## hexagonal manganese iron tin germanide (Mn3Fe3SnGe) (space group P-6m2), 1 + 1 superlattice
SCAN results
density of states within about 0.4 eV of the Fermi level: 0.741 states/eV per atom
spin polarisation near the Fermi level: -16.86 %
largest spin moment on one atom: 2.504 μB

## NbMoCr2Al2C2 (space group P3m1), 2 + 2 superlattice
PBEsol results
remark: doubtful: differences from other cells or methods may come from unequal k-meshes, smearings or other settings
density of states within about 0.4 eV of the Fermi level: 0.665 states/eV per atom

## tetragonal intermetallic W6ReMo (space group P-4m2), 1 + 1 superlattice
optB86b-vdW results
density of states within about 0.4 eV of the Fermi level: 0.584 states/eV per atom

## rhombohedral Zr3CN (space group R32)
LAK results
density of states within about 0.4 eV of the Fermi level: 0.570 states/eV per atom

## hexagonal ordered Hf0.5Zr0.5 (space group P-6m2), 1 + 1 superlattice
PBEsol results
density of states within about 0.4 eV of the Fermi level: 1.020 states/eV per atom

## orthorhombic ordered Hf0.5Ti0.5Si0.5Ge0.5 (space group Pmma), 2 + 2 superlattice
PBEsol results
density of states within about 0.4 eV of the Fermi level: 0.578 states/eV per atom

## SrAl4 (space group I4/mmm)
LDA results
density of states within about 0.4 eV of the Fermi level: 0.293 states/eV per atom

## tetragonal Ti2CuRuNi2Al2 (space group P4mm), 2 + 2 superlattice
PBE results
density of states within about 0.4 eV of the Fermi level: 0.626 states/eV per atom
spin polarisation near the Fermi level: 2.97 %
largest spin moment on one atom: 0.191 μB

## trigonal CuGaO2 (copper(I) gallium oxide) (space group P3m1)
r2SCAN results
remark: doubtful
density of states within about 0.4 eV of the Fermi level: 0.320 states/eV per atom

## cubic W (wolfram) (space group Im-3m)
LDA results
density of states within about 0.4 eV of the Fermi level: 0.486 states/eV per atom

## Ni2AgCuSn4 (space group P2/m)
PW91 results
density of states within about 0.4 eV of the Fermi level: 0.414 states/eV per atom

## tetragonal CaCdAsH (space group P4/mmm), 1 + 1 superlattice
PBEsol results
density of states within about 0.4 eV of the Fermi level: 0.124 states/eV per atom

## trigonal MnCdSn2N2P2 (space group P3m1), 2 + 2 superlattice
PBEsol results
density of states within about 0.4 eV of the Fermi level: 0.503 states/eV per atom
spin polarisation near the Fermi level: -14.08 %
largest spin moment on one atom: 2.469 μB

## NbW2CrP2 (space group P4mm)
PBE results
density of states within about 0.4 eV of the Fermi level: 0.552 states/eV per atom

## orthorhombic iron platinum boride (Fe2PtB3) (space group Cmcm)
LDA results
remark: not the ground state; doubtful: the average over energy may be far from the value at the Fermi level itself, and can even change the other way
density of states within about 0.4 eV of the Fermi level: 0.648 states/eV per atom
spin polarisation near the Fermi level: -31.33 %

## monoclinic ordered Ga1.5Al0.5NSb (space group Cm)
PBEsol results
density of states within about 0.4 eV of the Fermi level: 0.218 states/eV per atom

## TiSnSi2Ge4 (space group P-42m), 1 + 1 superlattice
PBE results
density of states within about 0.4 eV of the Fermi level: 0.294 states/eV per atom
shear modulus (Hill average): 19.33 GPa
Young's modulus (Hill average): 52.30 GPa

## rhombohedral bismuth ruthenium oxide (BiRuO3) (space group R3c)
LDA results
remark: doubtful
density of states within about 0.4 eV of the Fermi level: 0.566 states/eV per atom

## rhombohedral bismuth aluminum ruthenium oxide (Bi2AlRuO6) (space group R3), 1 + 1 superlattice
r2SCAN results
remark: doubtful
density of states within about 0.4 eV of the Fermi level: 0.315 states/eV per atom
spin polarisation near the Fermi level: -91.69 %

## monoclinic barium nickel palladium arsenide (BaNiPdAs2) (space group P21/m), 1 + 1 superlattice
PBEsol results
density of states within about 0.4 eV of the Fermi level: 0.658 states/eV per atom

## Hf2TiCrN4 (space group P-3m1), 2 + 2 superlattice
PBE results
density of states within about 0.4 eV of the Fermi level: 0.391 states/eV per atom
spin polarisation near the Fermi level: 9.36 %
largest spin moment on one atom: 2.295 μB

## tetragonal Be2Fe2CoNiSi2 (space group P-4m2), 1 + 1 superlattice
rSCAN results
density of states within about 0.4 eV of the Fermi level: 0.261 states/eV per atom

## orthorhombic intermetallic PdRuFe4 (space group Cmme), 2 + 2 superlattice
PBE results
remark: doubtful
density of states within about 0.4 eV of the Fermi level: 0.983 states/eV per atom

## orthorhombic ordered Hf0.5Ti0.5W0.5Mo0.5Si2 (space group Pmm2), 1 + 1 superlattice
r2SCAN results
density of states within about 0.4 eV of the Fermi level: 0.411 states/eV per atom

## orthorhombic intermetallic Ta2Mo (space group Fmmm)
r2SCAN results
density of states within about 0.4 eV of the Fermi level: 0.874 states/eV per atom

## tetragonal ordered LiAg2Sn0.5Ge0.5 (space group P4/mmm), 1 + 1 superlattice
PBEsol results
density of states within about 0.4 eV of the Fermi level: 0.230 states/eV per atom

## trigonal hafnium tungsten carbide (HfWC) (space group P3m1)
PBEsol results
density of states within about 0.4 eV of the Fermi level: 0.445 states/eV per atom

## monoclinic ordered W0.5Mo0.5PSb (space group Cm)
r2SCAN results
density of states within about 0.4 eV of the Fermi level: 0.415 states/eV per atom

## trigonal manganese cobalt nickel silicide (Mn2CoNiSi2) (space group P-3m1), 2 + 2 superlattice
PBEsol results
density of states within about 0.4 eV of the Fermi level: 0.715 states/eV per atom
spin polarisation near the Fermi level: -16.97 %
largest spin moment on one atom: 2.401 μB

## monoclinic In2Al2P2BiSb (space group Pm), 1 + 1 superlattice
PBEsol results
density of states within about 0.4 eV of the Fermi level: 0.197 states/eV per atom

## orthorhombic TiVSiGe (space group Pmmm), 2 + 2 superlattice
WC results
density of states within about 0.4 eV of the Fermi level: 0.655 states/eV per atom

## trigonal HfTaZr2Nb2N6 (space group P3m1), 2 + 2 superlattice
PBE results
density of states within about 0.4 eV of the Fermi level: 0.381 states/eV per atom